First-principles data

Task: estimate the PBEsol on HSE06 geometries result for Ca_Al–Ge_Al in sapphire (alumina) (charge -1, spin 1/2, about C3 symmetry, nucleus: Al with 6 O at 1.85 to 2.00 Å, 3.54 Å from the atom with the most spin, mean of 3 alike) (remark: this charge is never the stable one; the isotropic part lacks core polarization).
Answer: ²⁷Al Fermi contact coupling A_iso 5.88 MHz and axial part b of the aluminum-27 hyperfine interaction (A∥ = A_iso + 2b) 0.71 MHz

Task: estimate the PBEsol on HSE06 geometries result for Ir on Al's site in wurtzite AlN in P63mc (charge -1, spin 3/2, about C3v symmetry, nucleus: Al with 4 N at 1.89 Å, 5.12 Å from the atom with the most spin) (remark: the isotropic part lacks core polarization).
Answer: ²⁷Al Fermi contact coupling A_iso 3.79 MHz and axial part b of the aluminum-27 hyperfine interaction (A∥ = A_iso + 2b) 0.40 MHz